First-principles data

Task: estimate the RPBE//r2SCAN+rVV10 result for the ligand transfer F* + Sn(acac)2 → acac* + SnF(acac), which hands acac to a top Al atom (originally bonded to 2 O and 2 F) on a-Al2O3 with an areal fluorine density of 7.2×10¹⁴ cm⁻² (surface unit cell of 1.11 nm²) (remark: r2SCAN+rVV10 missed its lab check on barriers; a higher saddle may lie on the way; one patch of a glass that a learned potential made; the surface is metastable, as it has a lower form).
Answer: barrier height measured from the adsorbed state 0.23 eV, transition state energy with respect to the separated reactants -0.04 eV, reverse reaction barrier with the products still adsorbed -0.04 eV and effective activation energy E_a,eff (largest uphill climb from any state to a later one, desorption included) 0.28 eV

Q: What does rev-vdW-DF2 give for a single Ag-for-Si substitution in the terminating Si plane of NiSi2(111)?
A: The height of Ag relative to the top atomic plane of the clean surface is 0.40 Å, the Ag off-centering distance is 0.40 Å, the minimum Ag–Ni interatomic distance is 2.58 Å, the minimum Ag–Si interatomic distance is 2.83 Å, the AIM atomic charge q_Ag is 0.00 e and the maximum host-atom displacement Δr_max is 0.10 Å.

Task: estimate the PW6B95-D3(BJ)//ωB97X-D3(BJ) result for the gas-phase protolysis Rh(cod)Cp + HI → Rh(cod)I + CpH (cod: 1,5-cyclooctadiene) (remark: the same calculation in ωB97M-V missed its lab check on activation energies; the saddle lies below the separated products).
Answer: enthalpy of activation at 298 K (singlet pathway, from separated reactants) 42.3 kJ/mol

Task: estimate the HSE06 on r2SCAN+rVV10 geometries result for a stack of α-In2Se3-type Ga2Se3 (fourfold side down), α-In2Se3-type Ga2Se3 (fourfold side up) and α-In2Se3-type Ga2Se3 (fourfold side down) (bottom to top) in AbBcA BcAaB AbBcA stacking (site order: bottom to top, uppercase = anion) (remark: not checked against measurements).
Answer: calculated band-gap energy 1.61 eV

Q: What does r2SCAN give for Ga on Si's site in MoSi2 [I4/mmm] (remark: not checked against measurements)?
A: The relative formation energy of Ga (most stable site = 0) under extreme Mo-rich conditions, at which a native defect forms at no energy cost is 0.00 eV, the relative formation energy of Ga (most stable site = 0) under extreme Si-rich conditions, at which a native defect forms at no energy cost is 0.90 eV and the formation energy relative to the most stable Ga site, at the midpoint of the chemical potential range is 0.00 eV.

Q: What does PBE0-D3(BJ)//ωB97X-D3(BJ) give for the gas-phase electron-impact dissociative ionization OH + e⁻ → O⁺ + H + 2e⁻ (remark: not checked against measurements)?
A: The thermochemical threshold E_th(0 K) is 18.14 eV.

Task: estimate the rev-vdW-DF2 result for Ti(N(CH3)2)2(HCl)N adsorbed on N/Ti-terminated TiN(100) (remark: some starts fell apart, so it may be short-lived).
Answer: nearest surface N distance from adsorbate Ti 1.93 Å, shortest titanium-titanium bond from adsorbate to surface 2.85 Å, nearest surface Ti distance from adsorbate N 2.23 Å, shortest nitrogen-nitrogen bond from adsorbate to surface 1.43 Å, maximum Ti-N bond length within the adsorbate 2.12 Å and C-N bond length of the adsorbed species 1.47 Å

Q: What does r2SCAN give for an O atom (bonded to 1 Ga and 3 Zn; 2.95 Å from the defect) at interstitial H (charge +1; as a hydroxyl; nearest metals Ga at 2.4 Å, In at 2.4 Å, Zn at 2.5 Å, Ga at 2.6 Å and Ga at 2.9 Å) in amorphous In-Ga-Zn-O (In:Ga:Zn = 2:3:1) (remark: such values missed their lab check; a learned potential made the glass)?
A: The nuclear quadrupole coupling constant C_Q of ¹⁷O is -2.10 MHz and the EFG asymmetry parameter η is 0.82.

Q: What does r2SCAN give for an O atom (bonded to 1 In and 3 Zn; 3.30 Å from the defect) at interstitial H (charge -1; as a hydroxyl; nearest metals Zn at 2.4 Å, Zn at 2.4 Å, In at 2.5 Å, In at 2.6 Å and Zn at 3.4 Å) in amorphous In-Zn oxide (In:Zn = 1:3) (remark: not checked against measurements; a learned potential made the glass; it may ionize in a larger cell; metals trap two of the electrons, and in HSE06 such forms are almost never as stable as charge +1; without the cell's charged background, about 0.2 eV higher per unit of positive charge; with the core hole its sign may differ)?
A: The initial-state O 1s core-level shift (CLS) from the mean O binding energy in the defect-free film is 0.27 eV and the initial-state oxygen 1s core-electron binding energy minus that of the same atom without the defect is 0.06 eV.

Q: What does r2SCAN give for interstitial Na in bixbyite In2O3 [Ia-3]?
A: The closest sodium–oxygen distance, charge state +1 is 2.26 Å.

Q: What does RPBE//rev-vdW-DF2 give for the surface reaction CH3C(CH2)NC(ads) + O(ads) → CH3C(CH)NC(ads) + OH(ads) on Ni(111)?
A: The activation barrier with respect to the separately adsorbed reactants is 0.88 eV.

Q: What does HSE06 give for the O_P-Zn_Ga complex in zinc-blende gallium monophosphide [F-43m, no. 216] (M_tot = 1 μ_B at q = -1, M_tot = 0 μ_B at q = -2) (remark: one charge is never the lowest (negative U); the pair isn't bound at some charges; one vibration describes it poorly; from an extrapolated curve; such barriers missed their lab check, and real ones can be far lower)?
A: The classical h⁺ capture barrier (CCD curve crossing, q_initial = -2) is 0.44 eV.

Task: estimate the ωB97M-V//ωB97X-D3(BJ) result for gas-phase NiO⁺ production via e⁻ + NiO(OH) → NiO⁺ + OH + 2e⁻ (remark: not checked against measurements).
Answer: thermochemical threshold E_th(0 K) 12.57 eV

Q: What does r2SCAN give for an O atom (bonded to 2 In and 2 Zn at 2.06 to 2.21 Å) in amorphous phase of InGaZnO4 (270 K/ps quench) (non-defective cell, melt-quench realization 6) (remark: such values missed their lab check; a learned potential made the glass)?
A: The nuclear quadrupole coupling constant C_Q of ¹⁷O is 4.62 MHz and the EFG asymmetry parameter η is 0.76.

Q: What does HSE06 give for the V_Si-O_i complex in elemental silicon-I (charge +1, spin 1/2, about C2v symmetry, nucleus: Si with 4 Si at 2.36 Å, 5.74 Å from the atom with the most spin, mean of 4 alike)?
A: The net spin within the atom's Voronoi cell is 0.011 electrons, the PAW-sphere s spin population of the atom is 0.001 electrons and the net p-electron spin within the atom's projector augmented-wave sphere is 0.004 electrons.

Q: What does r2SCAN with semicore states give for an O atom (bonded to 3 In and 1 Zn at 2.07 to 2.42 Å) in a-In-Zn-O (cation ratio In:Zn = 5:1) (non-defective cell, melt-quench realization 1) (remark: such values missed their lab check; a learned potential made the glass)?
A: The nuclear quadrupole coupling constant C_Q of ¹⁷O is 3.55 MHz.

Task: estimate the PBE0-D3(BJ) result for the gas-phase reaction W(NtBu)2(OEt)2 → W(NtBu)2(OEt) + OEt (remark: not checked against measurements).
Answer: bond dissociation energy at 298 K (as an enthalpy) 410.3 kJ/mol and entropy of reaction at 298 K and 1 bar 225 J/(mol K)

Q: What does r2SCAN give for the As_O defect in m-hafnium(IV) oxide (O site in a shell of 3 Hf, mean radius 2.08 Å, charge states 0 and -1 with net moments of 1 μB and 0 μB respectively) (remark: one charge is never the lowest (negative U); the host also self-traps holes; such values missed their lab check)?
A: The emission bandwidth at 0 K for hole capture by a center of charge -1 is 0.47 eV.

Q: What does LAK on r2SCAN geometries give for silicon (space group Fd-3m) substitutionally doped with bismuth to 3.9×10²⁰ atoms/cm³ (0.781 atomic percent) (periodic dopants in the neutral charge state, lattice vectors of the r2SCAN-relaxed undoped host, spin-orbit effects omitted) (remark: the same calculation in HSE06 missed its lab check)?
A: The calculated change in the gap between the host-like VBM and CBM on doping is -0.040 eV.

Q: What does r2SCAN+rVV10 give for the reaction O-H* + Hf(MeCp)2Me2 → O-Hf(MeCp)2Me* + CH4 (Hf(MeCp)2Me2 = dimethylbis(methylcyclopentadienyl)hafnium) on amorphous SiO2 with a methylated surface, used as a model of SiOCH, having 2.8 Si-CH3 and 1.4 OH per square nanometer (1.45 nm² surface unit cell) (remark: this method missed its lab check on barriers; one patch of a glass that a learned potential made; the slab may have a lower form)?
A: The barrier height measured from the adsorbed state is 0.43 eV and the E_TS relative to the separated reactants is -0.38 eV.

Task: estimate the a collision-limit estimate on CCSD(T)//PBE0-D3(BJ) result for the gas-phase reaction La(iPr)3 → La(iPr)2 + iPr (remark: not checked against measurements; the program warned about an electronic state).
Answer: log₁₀ of the upper-bound high-pressure-limit rate coefficient in s⁻¹ at 200 °C -7.4, log₁₀ of the upper-bound high-pressure-limit rate coefficient in s⁻¹ at 300 °C -2.6 and log₁₀ of the upper-bound high-pressure-limit rate coefficient in s⁻¹ at 400 °C 0.8

Q: What does ωB97X-D3(BJ) give for gaseous [TaF5]2 (name: tantalum pentafluoride dimer)?
A: The energy of zero-point vibrations is 0.656 eV.

Task: estimate the PBEsol on r2SCAN geometries result for Mg on Al's site (2.5 Å into the amorphous Al2O3 from the electrode's outer plane; nearest its centre are Mg at 0.0 Å, O at 1.9 Å and O at 2.0 Å) in a stack of Mo(110)/a-Al2O3/Mo(110) stack with 6.2 extra O atoms per nm² (remark: atoms' shifts narrowly missed their lab check; one small model of the interface; the stack has a lower, rebuilt form).
Answer: defect-induced initial-state O 1s core-level shift for one atom 3.4 Å from the defect center -0.04 eV, defect-induced initial-state Al 2p core-level shift for one atom 3.6 Å from the defect center -0.48 eV and defect-induced initial-state Mo 3d core-level shift for one atom 3.7 Å from the defect center -0.01 eV

Q: What does LAK on r2SCAN geometries give for an O atom (neighbours Zn at 1.94 Å (which has 4 O), In at 2.16 Å (6 O), In at 2.21 Å (4 O), In at 2.22 Å (5 O); 2.89 Å from the defect) at an O vacancy holding two H (charge +1; as H2; the missing O was bonded to 2 In and 2 Zn; nearest metals In at 2.1 Å, Zn at 2.3 Å, In at 2.6 Å, Zn at 3.0 Å and Ga at 3.4 Å) in amorphous In-Ga-Zn-O (In:Ga:Zn = 1:1:2) (remark: a learned potential made the glass; it may ionize in a larger cell; this form is never the stable one in HSE06)?
A: The integrated s spin density within the atom's PAW sphere is 0.010 electrons and the α minus β p-electron population in the atom's PAW sphere is 0.050 electrons.

Q: What does B2GP-PLYP-D3(BJ)//ωB97X-D3(BJ) give for dissociative electron attachment to gas-phase HfF2Cl yielding HfFCl⁻ + F (remark: not checked against measurements)?
A: The thermochemical threshold E_th(0 K) is 5.64 eV.

Q: What does r2SCAN+rVV10 on rescaled rev-vdW-DF2 geometries give for gallium substituted for one aluminum atom 2.7 Å beneath the aluminum-terminated (110) surface of gamma TiAl (Miller indices refer to the four-atom cell) (remark: the same calculation in rev-vdW-DF2 missed its lab check on pure metals; the slab may have a lower magnetic state)?
A: The substitutional impurity formation energy (μ_Ga set by gaseous GaH3 minus 3/2 H2, μ_Al by bulk solid Al) is -1.72 eV and the impurity segregation energy, E(this site) − E(same site type 5.5 Å deep) is 0.03 eV.

Task: estimate the optB88-vdW//rev-vdW-DF2 result for AlH2Cl adsorbed on Al/Ni-terminated NiAl(110) (remark: the same calculation in rev-vdW-DF2 missed its lab check).
Answer: adsorption energy, with more negative values meaning stronger binding -1.88 eV and energy of formation from Al(s), HCl(g) and H2(g) -2.27 eV

Task: estimate the B2GP-PLYP-D3(BJ)//ωB97X-D3(BJ) result for the WF4 + S⁺ + 2e⁻ channel in the electron ionization of gas-phase WSF4 (remark: not checked against measurements).
Answer: thermochemical threshold E_th(0 K) 15.39 eV

Task: estimate the rev-vdW-DF2 result for AlClF2* → AlF2* + Cl* on Al/Rh-terminated RhAl(110) (remark: this method puts whole depositions too far uphill).
Answer: reaction energy E_rxn, non-interacting separate adsorbates -0.10 eV

Q: What does ωB97M-V/SMD//B3LYP-D4 give for the aqueous cleavage of the Sn-O bond of Sn(CH3)(OH)2-OSn(OH)2CH3 (a cluster model of a tin-oxo resist) by oxalic acid (3 additional explicit water molecules, 1 M etchant, pathway in which the metal first binds the incoming group) (remark: this method missed its lab check; the metal has fewer neighbors than in many solids, so may react far more easily than its film; the metal may hold too few waters; ωB97M-V's barriers on metals are below measured ones; forms with a further bridge, which can be much lower, were left out)?
A: The ΔE‡_elec(gas) contribution to ΔG‡ (25 °C) is 70.0 kJ/mol, the implicit solvation term in ΔG‡ (25 °C) is -44.3 kJ/mol, the zero-point correction to the Gibbs free energy barrier at 25 °C is 2.7 kJ/mol, the thermal enthalpy part of the Gibbs energy barrier at 25 °C is -3.0 kJ/mol and the entropic component of the activation free energy (−TΔS, 25 °C) is 6.7 kJ/mol.

Task: estimate the r2SCAN with semicore states result for a Zn atom (bonded to 4 O at 1.92 to 2.13 Å) in amorphous In-Ga-Zn-O (In:Ga:Zn = 5:1:3) (non-defective cell, melt-quench realization 2) (remark: such values missed their lab check; a learned potential made the glass).
Answer: ⁶⁷Zn quadrupolar coupling constant C_Q 22.2 MHz

Task: estimate the r2SCAN+rVV10 on rescaled r2SCAN geometries result for P at a vacancy trap site in cubic Rh (elemental rhodium) [Fm-3m, no. 225] (vacancies in thermal equilibrium, PH3 and H2 partial pressures of 1 bar each, neglecting compound formation) (remark: not checked against measurements; it has a very soft mode at the vacancy, so its vibrations are rough; beyond the dilute limit, so only a formal value).
Answer: log10 of the phosphorus solubility (atoms per host atom) at 100 °C 10.8, log10 of the phosphorus solubility (atoms per host atom) at 400 °C 7.4 and log10 of the phosphorus solubility (atoms per host atom) at 800 °C 6.0